Sb4Se4BrCl3 [P3m1], -2.4% uniaxial strain along [1-100]
functional: N12
theoretical energy band gap: 1.0 eV